Simulation summary

formula	symmetry	system	method	remark	ω_max(Γ) [cm-1]
hexagonal ZrPo	No. 194	-	HSE06	without LO-TO splitting	186
rhombohedral Cu3NbSeTe3	No. 160	-	MACE-MPA-0+D3(BJ) (machine-learned potential)	without LO-TO splitting	287
tetragonal NaAlSi	No. 129	-2% equibiaxial strain in (001)	PET-OMat-S (machine-learned potential)	without LO-TO splitting	385
rhombohedral MnCr2SnO6	No. 146	-	SevenNet-0 (machine-learned potential)	without LO-TO splitting	619